a-Ga-Zn-O (cation ratio Ga:Zn = 5:1), Zn atom (neighbours O at 1.98, 2.02, 2.16 and 2.18 Å; H at 1.68 Å; nearest metal Ga at 2.75 Å; 1.68 Å from the defect) at interstitial H (charge -1; as H on metal; nearest metals Zn at 1.7 Å, Ga at 1.7 Å, Zn at 2.8 Å, Ga at 3.1 Å and Ga at 3.1 Å) by r2SCAN ΔSCF (remark: not checked against measurements; a learned potential made the glass; usually not the lowest form at this charge; without the cell's charged background, about 0.2 eV higher per unit of positive charge) -> Zn 2p core-level binding energy shift relative to the Zn average in the defect-free film -0.12 eV
otherwise clean Si0.25Ge0.75(001)-2×1, band of the Si-H stretch of SiH bonded to two Ge and Si (2 modes per cell) at the reacting site before the step H* + H* → H2(g) (at the two atoms of one dimer (Si-H and Si-H)), 2.5 nm² cell by DFT (PBEsol) -> intensity-weighted ⟨ν̃_harm⟩ 2092 cm^-1
vacant O site with NH introduced, near the interface of amorphous HfO₂ on amorphous SiO₂, within non-crystalline SiO₂, 5.5 Å from interface no. 1 by HSE06 hybrid DFT (remark: one site in one model; this method missed its lab check) -> Fermi-contact term A_iso for N-14, atom of highest spin density, q = +1 35.6 MHz
amorphous In-Ga-Zn-O (In:Ga:Zn = 3:1:1), In atom (bonded to 6 O at 2.08 to 2.32 Å) (the 3rd highest in coupling of 3 such), quenched sample no. 5, free of defects by HSE06 on r2SCAN geometries (remark: such values missed their lab check, which had only other elements; a learned potential made the glass) -> ¹¹⁵In C_Q -286 MHz
Hf(NMe2)4 adsorbed on InP(100)-(2×2), ending in P dimers with one H each, 0.72 intact molecules per nm² by ωB97M-V//r2SCAN+rVV10 (remark: not checked against measurements) -> adsorption energy E_ads (negative = exothermic) -1.14 eV
TaN (P6̄2m), vacancy-assisted Bi migration, on the Ta sublattice, in a pair with one Ta vacancy by PBEsol on r2SCAN geometries (remark: not checked against measurements; may not be converged with the cell's size) -> solute–vacancy binding enthalpy at 0 K (positive when the pair is bound) 0.11 eV
intermediate of the gas-phase ligand exchange Rh(EtCp)(CO)2 + AlCl3 → RhCl(CO)2 + Al(EtCp)Cl2, S = 0, new bonds formed and old bonds not yet broken by ωB97X-D3(BJ) -> ΔS with respect to the free reactants at 298 K and 1 bar -178.2 J/(mol K), sum of Hirshfeld atomic charges Σq over the fragment from reactant 1 0.24 e
adsorbate-free Si(100) with buckled Si-Si dimers in a p(2×2) arrangement, Si atom (in Cl2Si; bonded to 2 Cl, and to 2 Si of the surface) of the adsorbed product of the step SiCl3* → SiCl2* + Cl* (earlier: Si2Cl6 dissociates at its bond to SiCl3; SiCl3 = trichlorosilyl), areal coverage of 0.85 per square nanometer by r2SCAN ΔSCF on r2SCAN+rVV10 geometries (remark: not checked against measurements; the product may have lower forms) -> chemical shift ΔE_b of the silicon 2p3/2 binding energy relative to silicon bonded to 3 chlorine atoms and to silicon in Si₂Cl₆ vapour -2.95 eV, initial-state contribution to the Si 2p3/2 core-level shift relative to Si bonded to 3 Cl and Si in gas-phase Si₂Cl₆ -0.64 eV, ΔBE_final-state(Si 2p3/2) vs. Si bonded to 3 Cl and Si in Si₂Cl₆(g) -2.31 eV
amorphous SiO₂ with 4.1 × 10¹⁴ F atoms/cm², etch step (*O)SiF3 + HF(g) + HF(g) → *OH + HF(g) + SiF4(g) (HF breaking the last Si-O back bond, with a second HF as the proton's relay; once the site has reacted with 2 HF), initial d(Si-F) = 1.56, 1.57, 1.57 Å and d(Si-O) = 1.60 Å at the reacting Si, 1.60 Å bond broken, cell area 1.45 nm² by r2SCAN+rVV10 (remark: one patch of a glass that a learned potential made; one site of one small amorphous model; the surface is metastable, as it has a lower form) -> ΔE_ZPE, adsorbed reactant to TS -0.08 eV, ΔE_ZPE of the transition state vs. separated reactants 0.08 eV, zero-point contribution to the pre-reaction co-adsorption energy of the two molecules 0.17 eV, zero-point contribution to ΔE_rxn from separated reactants to separated products 0.07 eV
heavily doped Ge (Fd-3m) with Ti substituting for 1.56% of the host atoms (6.8×10²⁰ cm⁻³), periodically doped with neutral impurities, r2SCAN cell parameters from before doping, excluding SOC, CB edge read at the L point by LAK on r2SCAN geometries (remark: not checked against measurements) -> number of free carriers per dopant atom in the host bands 0.00
amorphous In-Ga-Zn-O (In:Ga:Zn = 1:3:2), O atom (neighbours Ga at 1.83 Å (which has 4 O), Zn at 1.97 Å (4 O), In at 2.10 Å (4 O); 3.11 Å from the defect) at an O vacancy holding one H (charge 0; as H on metal; the missing O was bonded to 1 In and 2 Ga; nearest metals Ga at 1.8 Å, Ga at 2.0 Å, In at 2.4 Å, Zn at 3.3 Å and In at 3.6 Å) by LAK on r2SCAN geometries (remark: not checked against measurements; a learned potential made the glass; this form is never the stable one in HSE06) -> contact hyperfine parameter for O-17 -70.8 MHz, ¹⁷O hyperfine tensor eigenvalue closest to zero -59.0 MHz, ¹⁷O hyperfine principal value (intermediate in magnitude) -59.2 MHz, ¹⁷O hyperfine coupling A_zz (largest-magnitude principal value) -94.2 MHz
rhombohedral YOF (R3̄m), Crᵢ defect by HSE06 hybrid DFT (remark: a lower state may be missing; this method missed its lab check on levels) -> no-phonon line energy for electron trapping by the defect in charge state +3 4.10 eV, lattice relaxation energy for electron capture by the +3 charge state 2.38 eV, PL peak position for radiative electron capture by the +3 charge state 1.72 eV, emission linewidth at 300 K for electron capture by the +3 charge state 0.94 eV
F/GaAs(110) with 5.9 F atoms nm⁻² adsorbed on the originally clean surface, removal of one surface atom as GaF(g), cell area 1.35 nm² by r2SCAN+rVV10 (remark: not checked against measurements; a rebuilt layer, which a real surface needn't reach; an upper bound) -> removal energy at the easiest site found, with any ligands taken from the surface 2.68 eV
amorphous In-Ga-Zn-O (In:Ga:Zn = 1:1:2), O atom (bonded to 1 In and 2 Zn; 3.53 Å from the defect) at an O vacancy (charge 0; the missing O was bonded to 2 In, 1 Ga and 1 Zn; nearest metals Ga at 1.6 Å, In at 1.9 Å, Zn at 2.3 Å, In at 2.7 Å and Ga at 3.0 Å) by r2SCAN meta-GGA (remark: not checked against measurements; a learned potential made the glass; includes a lasting rearrangement of the glass; with the core hole its sign may differ) -> ΔE_B(O 1s, initial state) with respect to the pristine-film O average -0.52 eV, initial-state O 1s core-level shift (CLS) from the same atom's binding energy in the pristine structure 0.01 eV
amorphous In-Ga-Zn-O (In:Ga:Zn = 10:1:1), O atom (bonded to 4 In at 2.12 to 2.48 Å), quenched sample no. 6, free of defects by HSE06 on r2SCAN geometries (remark: such values missed their lab check; a learned potential made the glass) -> C_Q(¹⁷O) 2.99 MHz
amorphous Ta2O5, reaction Ta-O + CH3OH → Ta-OCH3 + H-O of one molecule with one Ta-O bond, at one 1.84 Å bond picked as typical, with the attacked Ta bonded to 6 O, and the leaving O to 2 Ta at an angle of 145° to the bond by PBE0-D3(BJ) on r2SCAN+rVV10 geometries (remark: the same calculation in r2SCAN+rVV10 missed its lab check on reaction energies; a learned potential made the glass; other bonds change too; the search is unsure in glasses with a metal; the attacked bond doesn't fully break; includes a lasting rearrangement of the glass) -> reaction energy ΔE referenced to the isolated molecule and the bare glass, negative if favorable 0.96 eV